1. the reaction N2H4* → 2 NH2* on Ir(111) precovered with 1.9 (MeCp) per nm², 1.61 nm² cell: r2SCAN+rVV10//rev-vdW-DF2 (remark: the same calculation in rev-vdW-DF2 missed its lab check on clean surfaces' barriers; the clean surface's cell may differ in width) ΔETS relative to the clean surface (gas-phase reference for both) 0.57 eV
2. gaseous InCl2(StBu), name: (tert-butanethiolato)dichloroindium: ωB97X-D3(BJ) zero point energy (ZPE) 3.457 eV
3. α-cristobalite SiO2(101) with 4.9 single silanols per nm², N atom (in Cl2H2MoNO; bonded to 2 H and Mo; donating an H bond to O) of the adsorbed product of the step O-MoOCl3* + NH3 → O-MoOCl2(NH2)* + HCl (earlier: MoOCl4 binds at O-H and loses Cl as HCl), coverage 0.61 per nm²: r2SCAN on r2SCAN+rVV10 geometries (remark: the product may have lower forms; less sure, as electrons probably drifted into a level that the hole pulls down) Bader charge on N in the core-hole state, including the charge of the hole -1.23 e, Bader electrons gained by the adsorbate upon core-hole creation (overestimates the charge transfer) 0.22
4. isolated neutral Al–Cr atom pair, unrestricted formalism, lowest electronic state obtained: scalar-relativistic r2SCAN expectation value of S² at a separation of 0.15 Å 0.76, expectation value of S² at a separation of 0.2 Å 0.82, expectation value of S² at a separation of 0.25 Å 0.77, expectation value of S² at a separation of 0.3 Å 1.02, expectation value of S² at a separation of 0.35 Å 0.76, expectation value of S² at a separation of 0.4 Å 0.76
5. Ga3≡N• dangling bond near the Al2O3/GaN(0001) interface, depth 1.3 Å in the GaN, N-polar (000-1) face against Al2O3, interface 2: r²SCAN (remark: one site in one model; shallow levels aren't counted) equilibrium charge state with EF = E_VBM of GaN 0.00 e, equilibrium charge state with EF at the conduction band edge of GaN -1 e
6. gaseous In(SiH3), name: (silyl)indium: ωB97M-V without VV10//ωB97X-D3(BJ) (remark: not checked against measurements) mean static electronic polarizability volume α′ 13.1 Å³
7. the gas-phase ion-pair formation e⁻ + NHCl → NCl⁺ + H⁻ + e⁻: r2SCAN-D4//ωB97X-D3(BJ) (remark: not checked against measurements) minimum energy thermochemically required for the reaction at 0 K 13.53 eV
8. copper (space group Fm-3m), In substituting for Cu at the unstable stacking fault for 1/2[1-10] slip on (110): r²SCAN (remark: not checked against measurements) segregation energy at the site closest to the fault plane (negative = bound) -0.148 eV, segregation energy at the lowest-energy site near the fault (negative = bound) -0.156 eV
9. amorphous HfO2 with 6.7 OH per nm², reaction PH2(tBu) → C4H10P* + H* (by P-H scission, with the H going to the surface's O; PH2(tBu) = (tert-butyl)phosphine), 1.19 nm² cell, gas at 10 Pa: transition-state theory on rev-vdW-DF2//r2SCAN+rVV10 (remark: this method missed its lab check on sticking probabilities; one patch of a glass that a learned potential made; other bonds change too) Arrhenius Ea of the reaction from the adsorbed state at 250 °C 1.00 eV, log10(k/s⁻¹) from the adsorbed state at 250 °C 2.6, log10(k_rev/s⁻¹) at 250 °C 12.1, log10 of the one-way (forward) rate per site in s⁻¹ at 250 °C, with no reverse reaction -2.7
10. gaseous SnH(NH2)2, name: diamidohydridotin: binary-encounter-Bethe (BEB) theory on Hartree-Fock orbitals with an ωB97M-V threshold (remark: not checked against measurements) σ_ion (total, electron impact, 8 eV) 0.0699 Å², σ_ion (total, electron impact, 10 eV) 0.401 Å², σ_ion (total, electron impact, 12 eV) 0.906 Å², σ_ion (total, electron impact, 15 eV) 2.12 Å², σ_ion (total, electron impact, 20 eV) 4.21 Å², σ_ion (total, electron impact, 30 eV) 7.08 Å²
11. gaseous NiCp(allyl), name: (allyl)(cyclopentadienyl)nickel: ωB97X-D3(BJ) minimum center–ligand bond length r(Ni–C) 1.939 Å, max. central atom-ligand distance d(Ni-C) 2.182 Å, Cp-Ni-allyl angle 175 degrees
12. gallium-doped wurtzite Al0.75Sc0.25N (16.7% of cation sites), (0001)-oriented film at +2% biaxial strain, single Al28Sc12Ga8N48 special quasirandom structure, monodomain: r²SCAN (remark: the same calculation in r2SCAN+rVV10 missed its lab check) effective piezoelectric coefficient d33,f of a clamped film along the film normal 11.62 pm/V
13. NH2 adsorbed on Si-terminated CoSi2(111): rev-vdW-DF2 (remark: this method missed its lab check) formation energy ΔEf with respect to gaseous NH3 and H2 -0.86 eV
14. amorphous 5:1:6 indium-gallium-zinc oxide, O atom (bonded to 2 In, 1 Ga and 1 Zn; 3.35 Å from the defect) at an O vacancy (charge 0; the missing O was bonded to 1 In, 1 Ga and 1 Zn; nearest metals Zn at 1.5 Å, Ga at 1.7 Å, In at 2.7 Å, Zn at 3.2 Å and Zn at 3.4 Å): r²SCAN (remark: such values missed their lab check; a learned potential made the glass; it may ionize in a larger cell) oxygen-17 quadrupolar coupling C_Q 2.11 MHz, asymmetry parameter of the nuclear quadrupole interaction 0.65
15. polar Pca2₁ phase of ZrO2 with 6.25 cat.% La and compensating vacancies on 1.56% of O sites, Zr30La2O63 SQS (one configuration), (001) film, in-plane strain -2% biaxial, single domain, long axis labelled 1, polarization axis labelled 3 with its sense taken from the fluorite parent: LDA (remark: not checked against measurements; functionals disagree widely) effective piezoelectric coefficient d33,f of a clamped film along the film normal -3.91 pm/V
16. the gas-phase reaction MoCl5 + Si(OH)(NH2)3 → Mo(OSi(NH2)3)Cl4 + HCl, second reactant: a molecular model of a silanol on nitride; surface modeled: silicon nitride: PW6B95-D3(BJ)//ωB97X-D3(BJ) (remark: not checked against measurements) molar reaction enthalpy ΔrH at T = 298 K -59.9 kJ/mol
17. rutile TiO2 with 1 Be for Ti and 2 Ta for Ti in 16 formula units, lowest arrangement found, stress-free, space group Cm: r2SCAN+rVV10 (remark: not checked against measurements; the rutile cell is partly reconstructed; the rutile cell can't hold a distortion that may lower it) calculated band-gap energy 2.35 eV
18. CCHCHC adsorbed on Rh(111) already carrying 3.0 I adatoms per square nanometre, in-plane cell area 1.01 nm²: optB88-vdW//rev-vdW-DF2 (remark: the same calculation in rev-vdW-DF2 missed its lab check on clean surfaces) formation energy ΔEf with respect to gaseous CH4 and H2 4.30 eV, ΔE_ads relative to the clean surface (positive = weaker adsorption) 0.17 eV
19. N/Ti-terminated TiN(100) with adsorbed Ti(HF)(NH)F2: rev-vdW-DF2 (remark: some starts fell apart, so it may be short-lived) d(Ti–N) in the adsorbate 1.79 Å, d(N–H) in the adsorbate 1.02 Å
20. CdTe (space group F-43m), I on Te's site at the coherent twin boundary on (111), a rotation twin, charge +1: r²SCAN (remark: not checked against measurements) dopant segregation energy at the site closest to the fault plane, taken from the side of the polar fault with the lower dopant energy, negative values meaning segregation is favored -0.006 eV
21. polar o-phase (Pca21) ZrO2 (001) film with 12 layers of metal ions and vacuum on both sides, bare slab, polar direction along c, face labels follow the polarization of the bulk-truncated structure: r2SCAN+rVV10 (remark: not checked against measurements; the film left that phase as it relaxed, and what it became depends on the search) cation sublattice layer spacing L1–L2 (L1 at the positive face of the polarization P) 2.276 Å, cation sublattice layer spacing L2–L3 (L1 at the positive face of the polarization P) 2.851 Å, cation sublattice layer spacing L3–L4 (L1 at the positive face of the polarization P) 2.319 Å, cation sublattice layer spacing L4–L5 (L1 at the positive face of the polarization P) 2.845 Å, cation sublattice layer spacing L5–L6 (L1 at the positive face of the polarization P) 2.326 Å, cation sublattice layer spacing L6–L7 (L1 at the positive face of the polarization P) 2.845 Å
22. an adlayer of CH3O on Al-terminated γ-TiAl(110), 1.37 nm² cell: rev-vdW-DF2 (remark: not checked against measurements; the surface itself rearranges; at best metastable in rev-vdW-DF2; may be far too high, as forms that rebuild the surface were set aside) coverage-dependent average formation energy per adsorbate, θ = 11.7 nm⁻², relative to CH4, H2O and H2 in the gas phase 0.11 eV, coverage-dependent average formation energy per adsorbate, θ = 13.1 nm⁻², relative to CH4, H2O and H2 in the gas phase 0.34 eV
23. gas-phase dissociative ionization e⁻ + InCl(NEt2) → In(NEt2)⁺ + Cl + 2 e⁻: r2SCAN-D4//ωB97X-D3(BJ) (remark: not checked against measurements) minimum energy thermochemically required for the reaction at 0 K 9.30 eV
24. W(110) with its terrace covered by 0.9 Cl per nm², etch step *WCl + *Cl → WCl2(g) (the W is an adatom, and takes Cl from the terrace), surface area of 1.13 nm² per cell: r2SCAN+rVV10 (remark: not checked against measurements; a higher saddle may lie on the way) Ea 0.77 eV, barrier for the reverse step, starting from the adsorbed products 0.74 eV
25. amorphous 1:1:4 indium-gallium-zinc oxide, Zn atom (with a share of the trapped electrons; neighbours O at 1.97, 2.09 and 2.11 Å; nearest metal Zn at 2.42 Å; 1.53 Å from the defect) at an O vacancy holding one H (charge -1; as H on metal; the missing O was bonded to 4 Zn; nearest metals Zn at 1.5 Å, Zn at 1.7 Å, In at 2.1 Å, Zn at 2.7 Å and Zn at 3.3 Å): LAK on r2SCAN geometries (remark: such values missed their lab check; a learned potential made the glass; it may ionize in a larger cell; metals trap two of the electrons, and in HSE06 such forms are almost never as stable as charge +1) ⁶⁷Zn NQCC (C_Q) 13.8 MHz, asymmetry parameter of the nuclear quadrupole interaction 0.65
26. TiC (space group Fm-3m), cleavage on the (100) plane, cut between atomic planes 2.16 Å apart, with Ti and C outermost on both sides: r²SCAN (remark: not checked against measurements) ideal work of separation to form two surfaces relaxed with (1×1) periodicity 3.56 J/m², unrelaxed cleavage energy (total for both faces) 3.83 J/m², peak tensile stress in unrelaxed cleavage 31.6 GPa, separation δ at maximum traction 0.45 Å, rigid W_sep per broken bond 1.12 eV
27. gaseous In(NEtMe), name: (ethylmethylamido)indium: ωB97M-V//ωB97X-D3(BJ) (remark: not checked against measurements) AIE 6.80 eV
28. gas-phase reaction GeH3(NiPr2) → GeH3(NHiPr) + propene: ωB97M(2)//PBE0-D3(BJ) (remark: not checked against measurements) one-step enthalpic barrier at 298 K 266.6 kJ/mol
29. gold adatom on a free-standing trigonal-prismatic (2H) WTe2 monolayer: HSE (remark: not checked against measurements) zero-charge defect formation energy, bulk fcc gold reservoir 2.20 eV
30. hydroxylated alpha-phase Al2O3 (0001) with 15.3 × 10¹⁴ bridging OH groups per cm², Al atom (in CH3Al; bonded to C, and to 3 O of the surface) of the adsorbed product of the step O-H* + O-AlMe2* → (O)2AlMe* + CH4 (earlier: AlMe3 monomer binds at O-H and loses Me as CH4), θ = 0.73 nm⁻²: r2SCAN ΔSCF on r2SCAN+rVV10 geometries (remark: its lab check passed, but had no case like this; the product may have lower forms) Al 2p3/2 chemical shift referenced to the substrate's own Al 2p3/2 line -0.13 eV, Al 2p3/2 XPS shift due to initial-state effects, measured from the substrate's own peak -0.46 eV, screening component of the substrate-referenced aluminum 2p3/2 binding-energy shift 0.33 eV
31. Σ3 (110) twist grain boundary in rock-salt MgO: r²SCAN minimum Mg-Mg distance 2.77 Å, Mg-O distance of closest approach 1.92 Å, minimum O-O distance 2.82 Å
32. Ni-site Al at the commensurate NiAl(110)/3C-SiC(111) heterointerface, Si-terminated on the SiC side, one antisite atom per 1.16 nm², 10:14 coincidence of surface cells, 10.9° rotation, SiC strained by 1.4% and -0.6%: r²SCAN (remark: this method missed its lab check; an idealized interface, with no sites tried inside the SiC; a lower, rearranged form isn't counted; a lower, rearranged form on a fracture surface isn't counted) Rice–Wang cohesion change ΔW_sep per antisite atom on the NiAl fracture surface (negative means embrittling, positive means strengthening) -0.55 eV, ΔW_sep per area (antisite on the NiAl fracture surface) -0.08 J/m²